crystal	system	method	remark	result
interstitial hydrogen near the interface between amorphous SiO₂ and monolayer MoS₂	z = 7.7 Å into a-SiO₂ (z = 0 at interface 2), nearest bonded atoms 1 O at q = +1 and 1 Si at q = -1	HSE06+D3(BJ)	one site in one model; this method missed its lab check	E(+1/-1) − Ev, 1L-MoS₂ 2.04 eV; (+1/-1) defect level below EC of 1L MoS₂ 0.08 eV; (+1/-1) charge transition level above the VBM of amorphous SiO₂ 4.77 eV; depth of the (+1/-1) defect level below the conduction band edge of amorphous SiO₂ 2.70 eV
O vacancy with 2 N in place of 2 O beside it near the interface of amorphous Al2O3 on monolayer MoS2	in the amorphous Al₂O₃, 1.5 Å away from interface 1	HISS	one site in one model; includes a wider rearrangement of the stack; the same calculation in HSE06 missed its lab check	E(+1/0) − Ev, 1L-MoS₂ 1.63 eV